Crystal, System, Method, Remark, Reactive adsorption energy from the gas (negative if exothermic) [eV]
N₂O on Ru(0001) bearing a (2×2) quarter layer of O at hcp sites, "coverage 0.99 per nm², reacted: split into N2 (on Ru) and O (on Ru), 1 N-O bond opened", rev-vdW-DF2, not checked against measurements; other products may be lower, -3.60